{"formula": "indium gallium zinc oxide", "sg": "P2/m, no. 10", "case": "N_{O}-N_{O} complex, Ga and Zn ordered in rows, charge +2, spin 1, on the O site with 2 Ga and 2 Zn at a mean 1.99 Å and the O site with 3 In and 1 Zn at a mean 2.12 Å, about C1 symmetry, nucleus: Zn with 3 O at 1.96 to 2.00 Å and 1 N at 2.08 Å, 2.83 Å from the atom with the most spin", "xc": "DFT-HSE06", "remark": "the ground state is unsure; the isotropic part lacks core polarization", "isotropic ⁶⁷Zn hyperfine coupling a [MHz]": 28.8, "axial ⁶⁷Zn hyperfine coupling b (A∥ = a + 2b) [MHz]": 2.57}
{"formula": "N-site-doped GaN (P63mc, [Bi]/([Bi]+[N]) = 2.78%, N_Bi = 1.2×10²¹ cm⁻³)", "case": "neutral dopants in a periodic supercell, undoped r2SCAN lattice parameters, without SOC", "xc": "TASK on r2SCAN geometries", "remark": "not checked against measurements", "theoretical mean energy of the lowest impurity band in the gap (above the valence band edge) [eV]": 0.99, "theoretical bottom of the lowest impurity band in the gap (above the valence band edge) [eV]": 0.71, "theoretical top of the lowest impurity band in the gap (above the valence band edge) [eV]": 1.64, "filling of the lowest impurity band in the gap [%]": 100, "share on Bi of the lowest impurity band in the gap [%]": 35, "share on Bi's neighbors of the lowest impurity band in the gap [%]": 19}
{"formula": "amorphous In-Ga-Zn-O (In:Ga:Zn = 3:1:2)", "case": "O atom (neighbours Zn at 1.93 Å (which has 5 O), In at 2.12 Å (5 O), In at 2.14 Å (6 O), In at 2.36 Å (6 O)), sample 7, generated by quenching, no defect introduced, smeared by 1 eV, energy axis anchored to the peak position measured for ZnO", "xc": "LAK with a full core hole on r2SCAN geometries", "remark": "such values missed their lab check; a learned potential made the glass", "onset of the O K-edge absorption (where the cross-section reaches 0.25 Mb) [eV]": 531.68, "centroid of the O K-edge absorption (over 528 to 548 eV) [eV]": 538.59, "peak energy of the O K-edge absorption (1st of 3 peaks) [eV]": 533.0, "peak energy of the O K-edge absorption (2nd of 3 peaks) [eV]": 534.9, "peak energy of the O K-edge absorption (3rd of 3 peaks) [eV]": 539.5}
{"formula": "pristine α-Al2O3(1-102)", "case": "ordered monolayer of the amine C12H27N (R-NH2 → RNH2*, R = dodecyl)", "xc": "optB88-vdW on rev-vdW-DF2 geometries", "remark": "not checked against measurements; a small difference, which magnifies errors", "reaction energy per added molecule (on going from 2.74 to 4.11 per nm², negative if favourable) [eV]": -3.3}
{"formula": "(Ba, W)-codoped t-ZrO2 (P42/nmc) with dopants on 3.12% and 3.12% of cation sites, respectively", "case": "unstressed, disorder represented by a single Zr30BaWO64 quasirandom cell", "xc": "HSE06 on r2SCAN+rVV10 geometries", "remark": "not checked against measurements", "theoretical band gap (counting any defect levels) [eV]": 4.3}
{"formula": "F on N's site with added H near the interface of Si3N4 on the polar faces of GaN", "case": "1.2 Å inside GaN from interface 1, Si3N4/GaN on the (0001) Ga face", "xc": "HISS", "remark": "one site in one model; one charge is only metastable; includes a wider rearrangement of the stack; its rebonding leaves an atom further out short of a bond; the same calculation in HSE06 missed its lab check", "transition level above valence band of GaN (+1/0) [eV]": 4.88, "transition level above valence band of GaN (+1/-1) [eV]": 4.26}
{"formula": "H-covered Ge(111) with one adatom bound to each topmost Ge", "case": "etch step (*Ge)Ge(OH)3 + HF(g) → *GeH + GeF(OH)3(g) (HF breaking the last Ge-Ge back bond; once the site has reacted with 2 H2O), periodic slab with a lateral area of 1.25 nm²", "xc": "rev-vdW-DF2//r2SCAN+rVV10", "remark": "r2SCAN+rVV10 missed its lab check on barriers; may include the relief of strain in an etched pit", "reverse barrier (from the adsorbed products) [eV]": 1.87}
{"formula": "antipolar o-HfO2 (201) film (Pbca, freestanding, 8 cation layers thick)", "case": "indexed in a 10.0 × 5.2 × 5.0 Å basis, double-sided H2O adsorption, 6 per side per 74 Å² cell", "xc": "PBEsol on r2SCAN+rVV10 geometries", "remark": "the same calculation in r2SCAN+rVV10 missed its lab check", "surface energy (mean of both faces, relative to the crystal and free H2O at 0 K) [J/m2]": -0.2, "energy change from the bare film (per H2O taken up, negative if favorable) [eV]": -1.387}
{"formula": "the aqueous reaction Si(OCH3)(OSiH3)3 + H3PO4 → Si(OCH3)(OSiH3)2(OP(O)(OH)2) + SiH3(OH)", "case": "undissociated molecules at 1 mol/L in pure water, no explicit solvent", "xc": "ωB97M-V/C-PCM//B3LYP-D4", "remark": "checked against only a few measurements", "Gibbs energy of reaction at 25 °C [kJ/mol]": 10.0}
{"formula": "adsorbate-free W(100)", "case": "one impact of a neutral 25 eV He atom, incidence along the surface normal, impact parameters of 1.81 Å and 1.89 Å with respect to two first-layer W atoms, surface temperature 0 K, depth counted downward from the top host atom", "xc": "r2SCAN molecular dynamics", "remark": "the total energy wasn't well conserved; one trajectory, not a mean", "gain in potential energy (at 0.4 fs) [eV]": 0.06, "gain in potential energy (at 2.3 fs) [eV]": 0.19, "gain in potential energy (at 4.1 fs) [eV]": 0.51, "gain in potential energy (at 6 fs) [eV]": 1.20, "gain in potential energy (at 8 fs) [eV]": 2.76, "gain in potential energy (at 10 fs) [eV]": 4.89}
{"formula": "gaseous AsH3", "case": "name: arsine", "xc": "binary-encounter-Bethe (BEB) theory on G0W0 levels//ωB97X-D3(BJ)", "remark": "not checked against measurements", "electron energy at the peak of the ionization cross section [eV]": 57}
{"formula": "magnesium monoxide", "case": "B_{Mg}-B_{Mg} complex, charge +1, spin 1/2, about C2 symmetry, nucleus: O with 1 B at 1.49 Å and 5 Mg at 2.10 to 2.38 Å, 1.49 Å from the atom with the most spin, mean of 2 alike", "xc": "DFT-HSE06", "remark": "this charge is never the stable one", "net p spin on the atom (in its PAW sphere) [electrons]": 0.041}
{"formula": "gas-phase proton-transfer reaction NbBr5 + HCOOH → Nb(HCOO)Br4 + HBr", "xc": "ωB97M-V//ωB97X-D3(BJ)", "remark": "this method missed its lab check on transition metals' reaction enthalpies", "Gibbs energy of reaction at 100 °C and 1 bar [kJ/mol]": -7.4, "Gibbs energy of reaction at 200 °C and 1 bar [kJ/mol]": -5.3, "Gibbs energy of reaction at 300 °C and 1 bar [kJ/mol]": -3.3, "Gibbs energy of reaction at 400 °C and 1 bar [kJ/mol]": -1.4}
{"formula": "a-InZnO (In:Zn = 5:1)", "case": "In atom (bonded to 5 O; to 6 O without the defect; 2.63 Å from the defect) at an O vacancy (charge +2; the missing O was bonded to 3 In; nearest metals In at 2.5 Å, In at 2.6 Å, In at 2.6 Å, In at 3.4 Å and In at 3.4 Å)", "xc": "DFT-r2SCAN", "remark": "such values missed their lab check, which had only other elements; a learned potential made the glass", "quadrupole coupling C_Q of ¹¹⁵In [MHz]": 380, "field-gradient asymmetry η": 0.31}
{"formula": "4H-carborundum", "case": "V_{Si}-Ga_{Si} complex, Si(h) and Si(k) sites, total magnetization 3 μ_B (q = -2) and 2 μ_B (q = -3)", "xc": "DFT-HSE06", "remark": "the spin is unsure; the pair isn't bound at some charges; the carrier changes its orbital on the way; from an extrapolated curve; such barriers missed their lab check, and real ones can be far lower", "classical capture barrier from the configuration-coordinate curves (electron capture at charge -2) [eV]": 0.02}
{"formula": "tantalum at the symmetric [1-10] tilt boundary Σ3 (112) of fcc iridium", "case": "solute in place of Ir, solute density per area 5.52 nm⁻²", "xc": "PBEsol+SOC + Landauer transport", "remark": "the same calculation in r2SCAN missed its lab check on pure metals' clean boundaries; the solute hardly binds there; the solute's site lies off the boundary plane; may not be converged", "specific resistance added to the clean boundary's [fΩ m²]": 0.348, "specific resistance [fΩ m²]": 0.949, "mean electron reflection probability [%]": 64.4, "Landauer conductance per area [×10¹⁵ S/m²]": 0.6781}
{"formula": "a-SiO2/a-InGaZnO4 stack (model 2)", "case": "O atom (bonded to 1 H at 0.97 Å, 1 Zn at 1.94 Å and 1 In at 2.15 Å; bonded to the added H; 1.8 Å into the amorphous InGaZnO4 from the interface) at Cu on Ga's site with added H (charge -1; 3.7 Å into the amorphous InGaZnO4 from the interface) in a stack", "xc": "HSE06 ΔSCF", "remark": "atoms' shifts narrowly missed their lab check; one small model of the interface; includes a wider rearrangement of the stack; a lower structure may be missing", "core-level O 1s binding-energy shift (relative to the mean line inside the amorphous InGaZnO4 without the defect) [eV]": 1.45}
{"formula": "AlCTi2", "sg": "P63/mmc, no. 194", "case": "Zn diffusion via vacancies, Al-site substitutional–vacancy pair, vacancy also on the Al site", "xc": "RPBE on r2SCAN geometries", "remark": "the same calculation in r2SCAN missed its lab check", "activation energy of diffusion at a fixed vacancy concentration [eV]": 0.75}
{"formula": "NiAl", "sg": "Pm-3m", "case": "in tension along [210], other stresses relaxed", "xc": "RPBE", "remark": "past the first instability in r2SCAN", "true tensile stress (at 30% tensile strain) [GPa]": 19.0, "true tensile stress (at 32.5% tensile strain) [GPa]": 19.8, "true tensile stress (at 35% tensile strain) [GPa]": 20.4, "true tensile stress (at 37.5% tensile strain) [GPa]": 20.6, "true tensile stress (at 40% tensile strain) [GPa]": 20.5, "true tensile stress (at 42.5% tensile strain) [GPa]": 20.1}
{"formula": "ZrO2(001) (monoclinic, hydroxylated, 7.5 bridging OH/nm²)", "case": "band of the O-H stretch of hydrogen-bonded OH bonded to two Zr (the higher in wavenumber of 2 such; 2 modes per cell) at the reacting site after the step O-H* + SiMe3(NMe2) → O-SiMe3* + HNMe2, lateral cell size 1.1 nm²", "xc": "DFT-PBEsol", "remark": "not checked against measurements; the product may have lower forms; rough, from few k-points", "infrared intensity (per cell, summed over both in-plane directions) [km/mol]": 2500}
{"formula": "gaseous Ru(EtCp)Et", "case": "name: ethyl(ethylcyclopentadienyl)ruthenium", "xc": "G0W0@ωB97X-D3(BJ)//ωB97X-D3(BJ)", "remark": "not checked against measurements", "binding energy of occupied level 7 (counted from the highest, with levels of like energy grouped) [eV]": 12.3, "binding energy of occupied level 8 (counted from the highest, with levels of like energy grouped) [eV]": 12.9, "binding energy of occupied level 9 (counted from the highest, with levels of like energy grouped) [eV]": 13.1, "binding energy of occupied level 10 (counted from the highest, with levels of like energy grouped) [eV]": 13.3, "binding energy of occupied level 11 (counted from the highest, with levels of like energy grouped) [eV]": 13.8, "binding energy of occupied level 12 (counted from the highest, with levels of like energy grouped) [eV]": 14.5}
{"formula": "fluorinated bixbyite In2O3(111) with 3.4 F/nm²", "case": "ligand transfer F* + AlCl(CH3)2 → CH3* + AlFCl(CH3), which hands CH3 to a top In atom (originally bonded to 3 O and 3 F), lateral cell area of 1.78 nm²", "xc": "RPBE//r2SCAN+rVV10", "remark": "r2SCAN+rVV10 missed its lab check on barriers; a higher saddle may lie on the way; the barrier may be largely the molecule's release from another site; the reagent may bind far more strongly at the surface's O", "activation barrier (from the adsorbed state) [eV]": 1.66, "overall barrier (largest rise from any state to a later one, desorption included) [eV]": 1.67}
{"formula": "antipolar orthorhombic (Pbca) Hf0.5Zr0.5O2 with Ge on 3.12% of the cation sites and Ti on 3.12% of the cation sites", "case": "stress-free, one quasi-random Hf15Zr15GeTiO64 cell", "xc": "r2SCAN+rVV10", "remark": "not checked against measurements", "theoretical band gap (counting any defect levels) [eV]": 3.4}
{"formula": "bare (110) surface of rutile SnO2", "case": "reaction Sn(CF3COO)3* + CF3COOH(g) → Sn(CF3COO)4* + H* (on O) at a top Sn atom (originally bonded to 5 O), lateral cell area of 1.29 nm²", "xc": "HSE06-D3(BJ)//r2SCAN+rVV10", "remark": "not checked against measurements; a state may be metastable; crowded by its periodic images; sensitive to the slab's thickness", "reaction energy of the ligand's uptake [eV]": -0.40}